When an In atom (with a share of the trapped electrons; neighbours O at 2.13, 2.20, 2.22 and 2.29 Å; nearest metal In at 2.85 Å; 2.49 Å from the defect) at interstitial H (charge -1; as a hydroxyl; nearest metals Zn at 2.5 Å, In at 2.5 Å, Zn at 2.6 Å, In at 2.7 Å and Zn at 2.7 Å) in amorphous InZnO_x (In/Zn = 1/3) is calculated with DFT (r2SCAN) (remark: a learned potential made the glass; it may ionize in a larger cell; metals trap two of the electrons, and in HSE06 such forms are almost never as stable as charge +1), the defect-induced increase in the s-electron population of the atom's sphere is 0.09.
When an In atom (with a share of the trapped electrons; neighbours O at 2.09, 2.15, 2.29 and 2.33 Å; nearest metal In at 2.67 Å; 3.69 Å from the defect) at interstitial H (charge -1; as a hydroxyl; nearest metals Ga at 2.4 Å, Zn at 2.4 Å, In at 2.5 Å, In at 2.8 Å and Ga at 3.3 Å) in amorphous InGaZnO4 quenched at 3 K/ps is calculated with DFT (r2SCAN) (remark: a learned potential made the glass; it may ionize in a larger cell; metals trap two of the electrons, and in HSE06 such forms are almost never as stable as charge +1; includes a lasting rearrangement of the glass), the defect-induced increase in the s-electron population of the atom's sphere is 0.15.
When a Ga atom (with a share of the trapped electrons; neighbours O at 1.86, 1.99 and 2.04 Å; nearest metal Zn at 2.56 Å; 3.43 Å from the defect) at interstitial H (charge -1; as a hydroxyl; nearest metals Ga at 2.4 Å, Ga at 2.4 Å, Ga at 2.7 Å, Zn at 2.8 Å and Ga at 3.1 Å) in amorphous GaZnO_x (Ga/Zn = 2/1) is calculated with DFT (r2SCAN) (remark: a learned potential made the glass; metals trap two of the electrons; includes a lasting rearrangement of the glass), the defect-induced increase in the s-electron population of the atom's sphere is 0.16.
When a Ga atom (with a share of the trapped electrons; neighbours O at 1.86, 1.87 and 1.88 Å; nearest metal Ga at 2.51 Å; 1.58 Å from the defect) at an O vacancy (charge 0; the missing O was bonded to 2 Ga and 1 Zn; nearest metals Ga at 1.6 Å, Ga at 1.8 Å, Zn at 2.5 Å, Zn at 3.0 Å and Zn at 3.4 Å) in amorphous GaZnO_x (Ga/Zn = 1/5) is calculated with DFT (r2SCAN) (remark: a learned potential made the glass), the defect-induced increase in the s-electron population of the atom's sphere is 0.06.